Computed values

O at a vacancy trap on the B sublattice of hexagonal niobium diboride (space group P6/mmm) (O coordinated by 1 B) was studied in RPBE on rescaled r²SCAN geometries (remark: not checked against measurements; the real crystal is probably full of vacancies, unlike this ideal one), where its interstitial O–vacancy binding energy without zero-point correction (positive = attractive) equals 1.04 eV and its trapping energy of interstitial oxygen at the vacancy (positive if trapping is favourable, including r2SCAN zero-point energy) equals 1.09 eV. an isolated Na atom adsorbed on the bare Ta termination of θ-TaN(0001) was studied in transition-state theory on r²SCAN+rVV10 with rev-vdW-DF2's prefactor (remark: this method missed its lab check on barriers; the program warned about an electronic state; the slab's magnetism may be an artefact; only a scale, as the barrier is under 3 kT), where its single-path hopping rate in the most favorable direction at 25 °C equals 7.3e+11 s⁻¹, its single-path hopping rate in the most favorable direction at 100 °C equals 8.8e+11 s⁻¹, its single-path hopping rate in the most favorable direction at 250 °C equals 1.1e+12 s⁻¹ and its single-path hopping rate in the most favorable direction at 400 °C equals 1.2e+12 s⁻¹. Within r²SCAN, H diffusion along the coincidence interface of Ir(111) with Ti-terminated TiN(111) (matched at 16:13 surface cells, rotated by 13.9°, TiN strained by 0.8% and 0.8%) (remark: this method missed its lab check; an idealized interface) is found to have a segregation energy from the Ir lattice interior, most stable bulk site as reference (negative = stable segregation) of -0.81 eV. An In atom (bonded to 5 O at 2.06 to 2.16 Å) in amorphous multicomponent oxide with In, Ga and Zn cations in a mole ratio of 3:2:1 (pristine, quenched model 6) was studied in HSE06 on r²SCAN geometries (remark: such values missed their lab check, which had only other elements; a learned potential made the glass), where its ¹¹⁵In quadrupolar coupling constant C_Q equals 173 MHz. Within r²SCAN ΔSCF, Mg at the Al position adjacent to Ga at the Al position in wurtzite aluminum nitride (space group P6_3mc) (charge -1, atom: N with 2 Al at 1.83 Å, 1 Ga at 1.91 Å and 1 Mg at 2.01 Å, 1.9 Å from the defect) (remark: such values missed their lab check) is found to have a N 1s BE shift vs. pristine crystal of -1.09 eV, an initial-state N 1s binding-energy shift with respect to the pristine crystal of -0.96 eV and a ΔE_B(N 1s) due to final-state effects (vs. the pristine host) of -0.13 eV. The etch step (*Si)2(*SiH)Si• + Cl2(g) → (*Si)2(*SiH)SiCl + Cl(g) (the dangling bond taking Cl from Cl2) on Si(100)-(2×1), with one H on each dimer atom (1.18 nm² cell) was studied in HSE06-D3(BJ)//r²SCAN+rVV10 (remark: its k-points omit Γ, so the gap may be too wide), where its calculated thin-slab energy gap before the reaction step, taking surface states into account equals 1.48 eV, its slab HOMO energy vs. vacuum before the reaction step equals -5.30 eV and its vacuum-referenced lowest unoccupied eigenvalue of the slab prior to the step equals -3.83 eV. Nb at the Si position in beta-silicon nitride (charge -1, spin 1, about Cs symmetry, nucleus: Si with 4 N at 1.67 to 1.78 Å, 2.84 Å from the atom with the most spin) was studied in r²SCAN on HSE06 geometries, where its spin-up minus spin-down electron count in the atom's Voronoi cell equals 0.023 electrons. Within PBEsol on HSE06 geometries, Cl at the O position adjacent to C at the O position in monoclinic zirconia (charge 0, spin 1/2, on the O site with 4 Zr at a mean 2.21 Å and the O site with 3 Zr at a mean 2.09 Å, about C1 symmetry, nucleus: Zr with 6 O at 2.03 to 2.22 Å and 1 Cl at 2.44 Å, 4.71 Å from the atom with the most spin) (remark: this charge is never the stable one; the sign means little, as η is near 1) is found to have an e²qQ/h (⁹¹Zr) of -23.0 MHz. Within LAK on r²SCAN geometries, an In atom (bonded to 4 O; to 5 O without the defect; 2.02 Å from the defect) at an O vacancy (charge +2; the missing O was bonded to 2 In and 1 Ga; nearest metals Ga at 1.8 Å, In at 2.0 Å, In at 2.5 Å, In at 3.4 Å and Zn at 3.5 Å) in amorphous multicomponent oxide with In, Ga and Zn cations in a mole ratio of 3:1:1 (remark: such values missed their lab check, which had only other elements; a learned potential made the glass; includes a lasting rearrangement of the glass) is found to have a ¹¹⁵In quadrupolar coupling constant C_Q of -411 MHz. Within r²SCAN+rVV10, a neutral S atom on C's site in H-covered 2×1 reconstruction of diamond(001) (1.01 nm² surface cell) (remark: this method missed its lab check; a carrier lies partly on the slab's underside; its electronic state is in doubt) is found to have a surface-layer segregation energy, referenced to the ninth layer, negative if favourable of -7.28 eV, a segregation energy from layer 9 to layer 3 (between dimer rows), negative if favorable of -2.19 eV, a segregation energy to the 4th atomic layer from the 9th, between the dimer rows (negative = energetically favored) of -1.20 eV, a layer-9-to-layer-4 segregation energy, beneath-dimer-row position, negative values favour segregation of 0.10 eV, an energy of the atom in the sixth layer relative to the ninth layer of -0.04 eV and a ΔE_seg (ninth layer to top layer, H of that site removed as ½ H2), negative if favourable of -7.51 eV. Within PBEsol on HSE06 geometries, an Al-site vacancy adjacent to N at the O position in theta-alumina (charge -2, spin 1, on the Al site with 4 O at a mean 1.77 Å and the O site with 3 Al at a mean 1.83 Å, about Cs symmetry, nucleus: Al with 4 O at 1.75 to 1.81 Å, 4.05 Å from the atom with the most spin) is found to have an aluminum-27 nuclear quadrupole coupling eQV_zz/h of 5.94 MHz and a spin-up minus spin-down electron count in the atom's Voronoi cell of 0.007 electrons. A C atom (bonded to 3 H and Ga; one of 3 alike) of intact adsorbed GaMe3 on bare, unpassivated (10-10) GaN (adsorbed at an areal density of 1.01/nm²) was studied in HSE06 ΔSCF on r²SCAN+rVV10 geometries (remark: its lab check passed, but had no case like this; at best metastable, as a reacted form is lower), where its C 1s core ionization energy (relative to the vacuum level of the surface with no adsorbate, calibrated using one experimental peak) equals 287.98 eV. The band of the symmetric Rh-O stretch of OH bonded to three Rh (one mode per cell) at the reacting site after the step H2O → OH* + H* (H2O dissociates at a bond to H) on clean (111) surface of rhodium (cell area 1.0 nm²) was studied in PBEsol (remark: the product may have lower forms), where its mean internuclear distance r of the bonds taking part in the stretch equals 2.120 angstrom. Vanadium at the Sc position in monoclinic ordered Sc0.125Al0.875N (space group Cm) (atomically ordered alloy) was studied in DD-RSH-CAM, where its shortest V–N bond length, q = +2 equals 1.80 angstrom, its displacement of V from the lattice site in charge state +2 equals 0.05 angstrom, its shortest V–N bond length, q = +1 equals 1.86 angstrom, its displacement of V from the lattice site in charge state +1 equals 0.02 angstrom, its shortest V–N bond length, q = 0 equals 1.96 angstrom and its displacement of V from the lattice site in charge state 0 equals 0.01 angstrom. S at the O position in monoclinic gallium oxide (three-coordinated O site next to two octahedral Ga, defect charge +2, S relaxed away from the ideal site, carrier scattering omitted, defect concentration 1×10²⁰ cm⁻³) was studied in r²SCAN + T-matrix and Boltzmann transport (remark: this method missed its lab check on dopants that give free carriers), where its mean inverse phonon lifetime at 1.5 THz from the defect mass difference alone equals 0.021 ns⁻¹, its mean inverse phonon lifetime at 2 THz from the defect mass difference alone equals 0.075 ns⁻¹, its mean inverse phonon lifetime at 3 THz from the defect mass difference alone equals 0.32 ns⁻¹, its mean inverse phonon lifetime at 4 THz from the defect mass difference alone equals 3.1 ns⁻¹ and its mean inverse phonon lifetime at 6 THz from the defect mass difference alone equals 12 ns⁻¹. Mg at the Ti position in anatase (titanium dioxide) (net spin moment: 2 μB for charge +2, 1 μB for charge +1) was studied in DD-r²SCAN (remark: the same atoms are lower as another defect; the host also self-traps holes; from an extrapolated curve; such barriers missed their lab check, and real ones can be far lower), where its classical thermal barrier for hole capture from the 1D configuration-coordinate model, starting charge state +1 equals 0.05 eV and its Marcus barrier for hole capture in charge state +1 equals 0.06 eV. Within r²SCAN+rVV10, zinc blende Zn0.67Mg0.33O with Na on 8.33% of the cation sites and compensating vacancies on 4.17% of the O sites (stress-free, one quasi-random Zn28Mg16Na4O46 cell) is found to have a volume per cation site of 24.10 Å3. the aqueous reaction Si(NH2)2(OH)-NHSiH3 + HF2⁻ (Si–N scission, SiN_x cluster model) (with 4 extra explicit water molecules and 1 M etchant, via an associative route) was studied in ωB97M-V/SMD//B3LYP-D4 (remark: this method missed its lab check; the change with temperature is unreliable; probably overstates the barrier, as another protonated group would leave first; ωB97M-V's Si-N barriers are far below those from measured etch rates), where its Gibbs free energy barrier at 80 °C (largest rise from the reactants or any preceding minimum) equals 74.1 kJ mol⁻¹ and its log10(k_Eyring/s⁻¹) per bond at 80 °C with 1 mol/L etchant equals 1.9. An O atom (neighbours In at 2.07 Å (which has 5 O), In at 2.15 Å (5 O), In at 2.21 Å (6 O), In at 2.30 Å (6 O)) in a-In2O3 (no defects, quench #5, broadening = 1 eV, energy calibrated to expt. ZnO peak) was studied in r²SCAN with a full core hole (remark: such values missed their lab check; a learned potential made the glass), where its E_onset (O K-edge, σ = 0.25 Mb) equals 531.36 eV, its normalized first moment of the O K-edge XAS spectrum over 528–548 eV equals 538.52 eV, its X-ray absorption peak energy E_p (O K edge, 1st of 3 peaks) equals 533.0 eV, its energy of the 2nd of 3 maxima in the oxygen K-edge X-ray absorption spectrum equals 537.8 eV and its O K-edge absorption peak energy (3rd of 3 peaks) equals 540.8 eV. Within rev-vdW-DF2, W(CO)6 on W(110) precovered with 0.5 ML O in threefold hollow sites, (2×1) cell (not dissociated, surface concentration 0.88E14 cm-2) (remark: at best metastable, as a reacted form is lower in r2SCAN+rVV10) is found to have a shortest C_ads–W_surf bond distance of 2.17 angstrom. A Hf atom (in C4H12HfN2; bonded to 2 N, and to 3 O of the surface) of the adsorbed product of the step O-H* + O-Hf(NMe2)3* → (O)2Hf(NMe2)2* + HNMe2 (earlier: Hf(NMe2)4 binds at O-H and loses NMe2 as HNMe2) on hydroxylated monoclinic HfO2(001), with 7.6 bridging OH per nm² (coverage 0.95 per nm²) was studied in HSE06 ΔSCF on r²SCAN+rVV10 geometries (remark: not checked against measurements; the product may have lower forms; less sure for a transition metal in a compound), where its Hf 4f7/2 binding energy shift relative to Hf bonded to 4 N in gas-phase Hf(NMe2)4 equals 0.69 eV. Within PBEsol ΔSCF on r²SCAN+rVV10 geometries, a C atom (in C5H9O2; bonded to 2 C and O) of reacted acetylacetone (enol) (turned into C5H9O2 (with H from the slab, on Si)) on α-cristobalite SiO2(101), 4.9 Si-H nm⁻² (adsorbed at an areal density of 0.61/nm²) (remark: not checked against measurements; other products may be lower) is found to have a C 1s photoelectron peak shift on the binding-energy scale, measured from C bonded to O and 2 C in Hacac vapour with heavy neighbours 1.31, 1.38 and 1.49 Å away of -1.42 eV. One N2 molecule in SnO2 (amorphous) (at one cell's bottleneck, in a ring of 6 Sn and 6 O atoms, centred 1.28 Å from the nearest atom of the undisturbed glass, closest contact N to O 2.17 Å) was studied in PBE0-D3(BJ) on r²SCAN+rVV10 geometries (remark: not checked against measurements; a learned potential made the glass; bonds of the glass change; for the intact gas, which may also react with the glass; a lower path may be missing), where its activation energy of permeability (peak of the lowest-barrier path across the glass, gas-phase reference) equals 4.85 eV and its activation energy for diffusion, from the most stable site to the top of the easiest path through the glass equals 2.80 eV. Within r²SCAN, 4H-SiC:O (P63mc, 1.56% of Si sites, [O] = 7.6×10²⁰ cm⁻³) (periodic array of neutral dopants, hexagonal site beside 4 C, at the undoped r2SCAN lattice, site symmetry m, no SOC) (remark: not checked against measurements; another form is close in energy, and other methods may prefer it) is found to have an electron–dopant scattering potential (rms matrix element × cell volume) for states 1.18 Å⁻¹ apart and 0.00 eV from the band edge of 37 eV Å³. C at the O position in wurtzite zinc oxide (q = +4, C relaxed into a vacancy–C_i-like complex, phonon–electron scattering omitted, n_def = 1 × 10^20 cm^-3) was studied in r²SCAN + T-matrix and Boltzmann transport (remark: this method missed its lab check on dopants that give free carriers; the defect's scattering is probably a little low; rough, as an atom is too loosely held to be harmonic), where its κ_lat perpendicular to c at 300 K equals 13.1 W/(m K) and its κ_ph(300 K) along c equals 14.4 W/(m K). an O vacancy near the Al2O3/In-terminated InP(001) interface (5.8 Å into the amorphous Al2O3 from interface 1, the upper cation-terminated (001) face of InP against Al2O3, at a site bonded to 3 Al) was studied in HISS (remark: one site in one model; one charge is only metastable; the same calculation in HSE06 missed its lab check), where its +1/0 trap level above the InP valence band edge equals 2.12 eV. 2H-stacked MoTe2 (P63/mmc) in which nitrogen substitutes for 1.56% of the tellurium atoms (impurity density 4.1×10²⁰ cm⁻³) (layered bulk, neutral dopants in a periodic supercell, undoped r2SCAN+rVV10 lattice parameters, without SOC) was studied in r²SCAN on r²SCAN+rVV10 geometries (remark: not checked against measurements; its carriers are neither clearly free nor bound), where its total magnetic moment per dopant equals 0.88 μB, its site-projected magnetic moment of N equals 0.11 μB and its spin moment on the atoms adjacent to N equals -0.04 μB. gaseous BF3(SMe2) (name: (dimethyl sulfide)trifluoroboron) was studied in G0W0@ωB97X-D3(BJ)//ωB97X-D3(BJ), where its BE of occupied level 1 (levels counted from the highest, degeneracies grouped) equals 10.8 eV, its BE of occupied level 2 (levels counted from the highest, degeneracies grouped) equals 12.6 eV, its BE of occupied level 3 (levels counted from the highest, degeneracies grouped) equals 14.0 eV, its BE of occupied level 4 (levels counted from the highest, degeneracies grouped) equals 14.3 eV, its BE of occupied level 5 (levels counted from the highest, degeneracies grouped) equals 14.6 eV and its BE of occupied level 6 (levels counted from the highest, degeneracies grouped) equals 15.2 eV. Mn at the Hf position in tetragonal hafnium silicate (space group I4_1/amd) (charge +2, spin 5/2, about Cs symmetry, nucleus: O with 1 Si at 1.72 Å and 1 Mn at 2.07 Å, 2.07 Å from the atom with the most spin) was studied in DD-PBE0 on HSE06 geometries, where its Fermi contact hyperfine coupling a_iso of ¹⁷O equals -29.2 MHz, its axial component of the ¹⁷O hyperfine tensor, (A∥ − A_iso)/2 equals 9.94 MHz and its spin-up minus spin-down electron count in the atom's Voronoi cell equals 0.603 electrons. a short-circuited HfN(111)/ZrO2(001)/HfN(111) capacitor with a polar Pca2_1 film and N-terminated electrodes (8 cation layers, rock-salt HfN strained to match the film, abrupt interfaces, single domain, polarization referenced to cubic fluorite) was studied in RPBE on r²SCAN+rVV10 geometries (remark: not checked against measurements; an electrode reconstructed), where its internal electric field along the film normal (positive along the polarization) equals 0.9 MV/cm. Within r²SCAN, Zr on Sc's site in cubic Sc2O3 (space group Ia-3) (on the Sc site with 6 O neighbours at a mean 2.12 Å, net spin 1 μB at charge 0 and 0 μB at charge -1) (remark: one charge is never the lowest (negative U); such energies were too low in their lab check) is found to have a vertical optical transition energy for electron ionization at q = -1 of 0.98 eV and a vertical emission energy for radiative hole capture at charge state -1 of 3.45 eV. The etch step (*GeH)(*Si)2Si(OH) + H2O(g) + H2O(g) → (*Si)2Si(OH)2 + *GeH2 + H2O(g) (H2O breaking the Si-Ge dimer bond, with a second H2O as the proton's relay) on dimerized Si0.5Ge0.5(100) with OH at the Si end and H at the Ge end of each dimer, on alternating sides of the row (reactant geometry at Si: r(Si–O) = 1.66, r(Si–Si) = 2.35 and 2.36, r(Si–Ge) = 2.47 Å, scissile bond 2.47 Å, A_cell = 1.22 nm²) was studied in HSE06-D3(BJ)//r²SCAN+rVV10 (remark: r2SCAN+rVV10 missed its lab check on barriers; one random arrangement of the alloy), where its ΔE‡ relative to the adsorbed reactants equals 1.21 eV, its transition-state energy relative to the separated reactants equals -0.05 eV and its E(TS) − E(adsorbed products) equals 1.21 eV.